First-principles data

formula	case	functional	remark	result
the aqueous cleavage of the Si-O bond of SiF3-OTi(OH)3 (a cluster model of a silicate of Ti) by HF2⁻	3 further explicit waters, etchant at 1 mol/L, associative path	r2SCAN-D4/SMD//B3LYP-D4	this method missed its lab check; includes the metal's uptake of water; the metal may hold too few waters; forms with a further bridge, which can be much lower, were left out	Gibbs free energy of the third intermediate (adduct) relative to the separated reactants at 25 °C -60.8 kJ mol⁻¹; ΔG_TS4 relative to the sum of the isolated reactants (Si-O scission, T = 25 °C) -9.9 kJ mol⁻¹; G_rel of the product complex (25 °C, reference: infinitely separated reactants) -47.4 kJ mol⁻¹
hydrolysis of the Si-Si bond in SiF₃-SiH(SiH₃)₂ (a cluster model of silicon) in aqueous solution	3 further explicit waters, in pure water, associative path	PBE0-D3(BJ)/SMD//B3LYP-D4	this method missed its lab check	Gibbs free energy of the third intermediate (adduct) relative to the separated reactants at 25 °C 6.5 kJ mol⁻¹; Gibbs energy of the fourth transition state relative to the separated reactants (Si-Si breaks and 2 H transfers, 25 °C) 74.2 kJ/mol; G_rel of the product complex (25 °C, reference: infinitely separated reactants) -66.1 kJ mol⁻¹
the aqueous cleavage of the Ti-O bond of TiF3-OTi(OH)3 (a cluster model of TiO2) by HF2⁻	3 further explicit waters, etchant at 1 mol/L, a path on which the metal first binds the new group	ωB97M-V/C-PCM//B3LYP-D4	this method missed its lab check; includes the metal's uptake of water; the metal may hold too few waters; forms with a further bridge, which can be much lower, were left out	free-energy change from the separated reactants to the third intermediate at 25 °C (scissile bond intact, incoming non-water group coordinated to the metal) -113.2 kJ mol⁻¹